DFT results

Formula	System	Functional	Remark	Result
bare monoclinic-phase ZrO2 (-111) substrate	Cl atom (in Cl2Hf; bonded to Hf) of the adsorbed product of the step HfCl3* → HfCl2* + Cl* (earlier: HfCl4 dissociates at its bond to Cl), coverage 0.75 per nm²	HSE06 ΔSCF on r²SCAN+rVV10 geometries	its lab check passed, but had no case like this; the product may have lower forms	Cl 2p3/2 XPS binding energy referred to the vacuum level of the surface before adsorption and calibrated to a single measured peak 204.05 eV
bare, unpassivated (100) TiN	Cl atom (bonded to Ti of the surface) of reacted SiH2Cl2 (split into ClH2Si (on Ti) and Cl (on Ti)), coverage 0.86 per nm²	RPBE ΔSCF on r²SCAN+rVV10 geometries	its lab check passed, but had no case like this; other products may be lower	Fermi-referenced Cl 2p3/2 XPS binding energy calibrated to a single measured peak 197.98 eV
β-Si3N4(10-10) with 4.5 NH2 and 4.5 NH per nm²	Cl atom (in Cl3Hf; bonded to Hf) of the adsorbed product of the step N-H* + HfCl4 → N-HfCl3* + HCl, coverage 0.76 per nm²	PBEsol ΔSCF on r²SCAN+rVV10 geometries	its lab check passed, but had no case like this; the product may have lower forms	Cl 2p3/2 XPS binding energy referred to the vacuum level of the surface before adsorption and calibrated to a single measured peak 203.78 eV
bare Si(100), with buckled dimers (p(2×2))	Cl atom (bonded to Si of the surface) of reacted SiCl2 (split into ClSi (on Si) and Cl (on Si)), coverage 0.85 per nm²	r²SCAN ΔSCF on r²SCAN+rVV10 geometries	its lab check passed, but had no case like this; other products may be lower	Cl 2p3/2 XPS binding energy referred to the vacuum level of the surface before adsorption and calibrated to a single measured peak 204.03 eV
a-HfO2 with OH coverage of 6.7 nm⁻²	Cl atom (bonded to Al, and to Hf of the surface) of intact adsorbed AlCl3, coverage 0.84 per nm²	PBEsol ΔSCF on r²SCAN+rVV10 geometries	its lab check passed, but had no case like this; one small patch, and a learned potential made the glass; a bond of the surface opens	Cl 2p3/2 XPS binding energy referred to the vacuum level of the surface before adsorption and calibrated to a single measured peak 203.72 eV
dehydrated amorphous SiO2 surface exposing strained silicon atoms and bearing 1.4 free OH groups per square nanometer	Cl atom (bonded to Si of the surface) of reacted Si2Cl6 (split into Cl5Si2 (on O) and Cl (on Si)), coverage 0.69 per nm²	HSE06 ΔSCF on r²SCAN+rVV10 geometries	its lab check passed, but had no case like this; one small patch, and a learned potential made the glass; the surface is metastable, as it has a lower form; other products may be lower	Cl 2p3/2 XPS binding energy referred to the vacuum level of the surface before adsorption and calibrated to a single measured peak 205.93 eV
Mo(110) (clean surface)	Cl atom (in Cl3Mo; bonded to Mo, and to Mo of the surface) of the adsorbed product of the step MoCl4* → MoCl3* + Cl* (earlier: MoCl5 dissociates at its bond to Cl), coverage 0.89 per nm²	r²SCAN ΔSCF on r²SCAN+rVV10 geometries	its lab check passed, but had no case like this; the product may have lower forms	Fermi-referenced Cl 2p3/2 XPS binding energy calibrated to a single measured peak 198.61 eV
amorphous Al2O3 with 7.2 OH per nm²	Cl atom (bonded to W; one of 4 alike) of intact adsorbed WOCl4, coverage 0.90 per nm²	HSE06 ΔSCF on r²SCAN+rVV10 geometries	its lab check passed, but had no case like this; one small patch, and a learned potential made the glass; the surface is metastable, as it has a lower form; a bond of the surface opens	Cl 2p3/2 XPS binding energy referred to the vacuum level of the surface before adsorption and calibrated to a single measured peak 204.21 eV
bare NiSi(010), in the setting Pnma, whose b is the shortest axis	Cl atom (bonded to Si, and to Ni of the surface; one of 2 alike) of intact adsorbed SiHCl3, coverage 0.89 per nm²	r²SCAN ΔSCF on r²SCAN+rVV10 geometries	its lab check passed, but had no case like this; the thin slab distorts; the surface is metastable, as it has a lower form; at best metastable, as a reacted form is lower	Fermi-referenced Cl 2p3/2 XPS binding energy calibrated to a single measured peak 198.54 eV
bare Rh(111)	Cl atom (bonded to 3 Rh of the surface) of adsorbed atomic Cl, coverage 1.01 per nm²	r²SCAN ΔSCF on r²SCAN+rVV10 geometries	-	Fermi-referenced Cl 2p3/2 XPS binding energy calibrated to a single measured peak 198.65 eV
W(110) (clean surface)	Cl atom (in Cl3MoO; bonded to Mo, and to 3 W of the surface) of the adsorbed product of the step MoOCl4 → MoOCl3* + Cl*, coverage 0.88 per nm²	RPBE ΔSCF on r²SCAN+rVV10 geometries	its lab check passed, but had no case like this; not fully relaxed in its magnetic state; the product may have lower forms	Fermi-referenced Cl 2p3/2 XPS binding energy calibrated to a single measured peak 199.65 eV
Ru(0001) (clean surface)	Cl atom (in Cl4W; bonded to W, and to Ru of the surface; one of 3 alike) of the adsorbed product of the step WCl5 → WCl4* + Cl*, coverage 0.99 per nm²	r²SCAN ΔSCF on r²SCAN+rVV10 geometries	its lab check passed, but had no case like this; the product may have lower forms	Fermi-referenced Cl 2p3/2 XPS binding energy calibrated to a single measured peak 198.86 eV
bare C54-phase TiSi2(001)	Cl atom (bonded to Si; one of 2 alike) of intact adsorbed SiH2Cl2, coverage 0.64 per nm²	r²SCAN ΔSCF on r²SCAN+rVV10 geometries	its lab check passed, but had no case like this; the thin slab distorts; the surface is metastable, as it has a lower form; at best metastable, as a reacted form is lower	Fermi-referenced Cl 2p3/2 XPS binding energy calibrated to a single measured peak 198.81 eV
(2×2) phase of fcc-site O on Ir(111) at 1/4 ML coverage	Cl atom (bonded to B) of intact adsorbed BCl3, coverage 0.98 per nm²	RPBE ΔSCF on r²SCAN+rVV10 geometries	its lab check passed, but had no case like this; partly dissociated, with a bond stretched by over 18%; a bond of the surface opens	Fermi-referenced Cl 2p3/2 XPS binding energy calibrated to a single measured peak 198.58 eV
bare Cu(111)	Cl atom (bonded to B) of intact adsorbed BCl2, coverage 1.14 per nm²	RPBE ΔSCF on r²SCAN+rVV10 geometries	its lab check passed, but had no case like this	Fermi-referenced Cl 2p3/2 XPS binding energy calibrated to a single measured peak 199.09 eV
bare, unpassivated (110) InP	Cl atom (bonded to In of the surface) of the adsorbed product of the step HfCl4 → HfCl3* + Cl*, coverage 0.68 per nm²	r²SCAN ΔSCF on r²SCAN+rVV10 geometries	its lab check passed, but had no case like this; the product may have lower forms	Cl 2p3/2 XPS binding energy referred to the vacuum level of the surface before adsorption and calibrated to a single measured peak 202.56 eV
bare, unpassivated (110) RuAl	Cl atom (bonded to Al and 2 Ru of the surface) of reacted MoOCl4 (split into Cl3MoO (on Al and Ru) and Cl (on Al and Ru)), coverage 1.00 per nm²	r²SCAN ΔSCF on r²SCAN+rVV10 geometries	its lab check passed, but had no case like this; other products may be lower	Fermi-referenced Cl 2p3/2 XPS binding energy calibrated to a single measured peak 198.69 eV
Co(0001) (clean surface)	Cl atom (in Cl2Si; bonded to Si) of reacted Si2Cl6 (split into Cl3Si2 (on Co) and 3 × Cl (on Co)), coverage 1.19 per nm²	r²SCAN ΔSCF on r²SCAN+rVV10 geometries	its lab check passed, but had no case like this; other products may be lower	Fermi-referenced Cl 2p3/2 XPS binding energy calibrated to a single measured peak 198.93 eV
H-terminated 4H-SiC(0001) (one H per surface Si)	Cl atom (in Cl3Hf; bonded to Hf; Cl-Hf 2.29 Å; one of 2 alike) of the adsorbed product of the step Si-H* + HfCl4 → Si-HfCl3* + HCl, coverage 1.02 per nm²	r²SCAN ΔSCF on r²SCAN+rVV10 geometries	its lab check passed, but had no case like this; the product may have lower forms	Cl 2p3/2 XPS binding energy referred to the vacuum level of the surface before adsorption and calibrated to a single measured peak 204.55 eV
bare CoSi2(111), ending in a Si-Co-Si trilayer	Cl atom (bonded to Si; one of 2 alike) of intact adsorbed SiCl2, coverage 0.91 per nm²	RPBE ΔSCF on r²SCAN+rVV10 geometries	its lab check passed, but had no case like this	Fermi-referenced Cl 2p3/2 XPS binding energy calibrated to a single measured peak 198.95 eV
hydroxylated MgO(111), with 13.1 bridging OH per nm²	Cl atom (no bond to the surface; accepting 3 H bonds from O) of reacted HCl (split into Cl (with no bond to the surface) and H (on O)), coverage 1.09 per nm²	PBEsol ΔSCF on r²SCAN+rVV10 geometries	its lab check passed, but had no case like this; other products may be lower	Cl 2p3/2 XPS binding energy referred to the vacuum level of the surface before adsorption and calibrated to a single measured peak 200.57 eV
bare, unpassivated (110) NiAl	Cl atom (in Cl3MoO; bonded to Mo, and to Al of the surface; Cl-Mo 2.42 Å, Cl-surface Al 2.39 Å; one of 2 alike) of reacted MoOCl4 (split into Cl3MoO (on Al and Ni) and Cl (on Al and Ni)), coverage 1.08 per nm²	RPBE ΔSCF on r²SCAN+rVV10 geometries	its lab check passed, but had no case like this; other products may be lower	Fermi-referenced Cl 2p3/2 XPS binding energy calibrated to a single measured peak 198.96 eV
bare amorphous InGaZnO4	Cl atom (bonded to Ti, and to In of the surface) of intact adsorbed TiCl4, coverage 0.86 per nm²	r²SCAN ΔSCF on r²SCAN+rVV10 geometries	its lab check passed, but had no case like this; one small patch, and a learned potential made the glass	Cl 2p3/2 XPS binding energy referred to the vacuum level of the surface before adsorption and calibrated to a single measured peak 204.72 eV
fluorinated wurtzite ZnO(10-10), with 11.9 F per nm²	Cl atom (in Cl3Hf; bonded to Hf, and to Zn of the surface) of reacted HfCl4 (split into Cl3Hf (on F, O and Zn) and Cl (on Zn)), coverage 0.75 per nm²	HSE06 ΔSCF on r²SCAN+rVV10 geometries	its lab check passed, but had no case like this; the surface is metastable, as it has a lower form; other products may be lower	Cl 2p3/2 XPS binding energy referred to the vacuum level of the surface before adsorption and calibrated to a single measured peak 206.01 eV